Simulation summary

crystal & symmetry & system & functional & remark & result \\
\hline
calcium titanate-type Al$_2$MgO$_4$ & - & tungsten-for-aluminum substitution, 1 in 12 & MVS & - & net μ$_{spin}$ per cell 3.03 μ_B; maximum atom-resolved spin moment 2.265 μ_B \\
Zn3SSeTe & C2 & Ga substituting for Zn (next to 2 S and 2 Se), 1 in 15 & DFT (r2SCAN) & - & net μ$_{spin}$ per cell 0.923 μ_B; maximum atom-resolved spin moment 0.255 μ_B \\
Ca$_2$Ga$_2$O$_5$ & No. 46 & germanium-for-oxygen substitution (4-fold site), 1 in 20 & DFT (r2SCAN) & - & net μ$_{spin}$ per cell 2 μ_B; maximum atom-resolved spin moment 0.601 μ_B \\
Na$_2$UTeO$_7$ & Ama2, no. 40 & lead at the sodium position (PbNa) (8-fold site), 1 in 8 & DFT (r2SCAN) & - & net μ$_{spin}$ per cell 1 μ_B; maximum atom-resolved spin moment 0.341 μ_B \\
FeHf$_3$Pt$_{12}$ & No. 123 & neutral antisite platinum on the hafnium sublattice (site 1 of 2), 32-atom cell & DFT (r2SCAN) & doubtful & net μ$_{spin}$ per cell 10.8 μ_B \\
AlMnSi & No. 62 & neutral antisite silicon on the manganese sublattice, 24-atom cell & TASK & doubtful: the moment doesn't fit the electron count, so bands are partly filled on this k-mesh & net μ$_{spin}$ per cell 2.798 μ_B; maximum atom-resolved spin moment 1.517 μ_B \\
GeMg$_2$N$_4$Sn & No. 7 & neutral nitrogen vacancy (site 2 of 4), 32-atom cell & DFT (PBEsol) & - & net μ$_{spin}$ per cell 0.996 μ_B; maximum atom-resolved spin moment 0.181 μ_B \\
Ge$_8$SiSn$_3$ & No. 156 & arsenic-for-silicon substitution, 1 in 4 & PBEsol+D3(BJ) & doubtful: the moment doesn't fit the electron count, so bands are partly filled on this k-mesh & net μ$_{spin}$ per cell 0.723 μ_B; maximum atom-resolved spin moment 0.044 μ_B \\
trigonal GeSb$_4$Te$_7$ & - & palladium-for-antimony substitution (site 2 of 2), 1 in 16 & DFT (r2SCAN) & doubtful: the moment doesn't fit the electron count, so bands are partly filled on this k-mesh & net μ$_{spin}$ per cell 1.213 μ_B; maximum atom-resolved spin moment 0.434 μ_B \\
Ba$_2$Se$_3$ & No. 36 & cesium-for-barium substitution, 1 in 12 & DFT (r2SCAN) & - & net μ$_{spin}$ per cell 1 μ_B; maximum atom-resolved spin moment 0.171 μ_B \\
HfS$_8$SnTi$_2$ & No. 156 & neutral sulfur vacancy (site 6 of 8), 36-atom cell & DFT (LDA) & doubtful: the moment doesn't fit the electron count, so bands are partly filled on this k-mesh & net μ$_{spin}$ per cell 1.772 μ_B; maximum atom-resolved spin moment 0.492 μ_B \\
α-Ga2O3 & R-3c & Au substituting for Ga, 6.25% Au & DFT (r2SCAN) & - & net μ$_{spin}$ per cell 2 μ_B; maximum atom-resolved spin moment 0.905 μ_B \\